Calculated properties

[PET-OMAD-S (machine-learned potential)] Ti2Ru [I4/mmm]: relative energy E_rel (reference: P4/mmm structure) = -19.37 meV atom⁻¹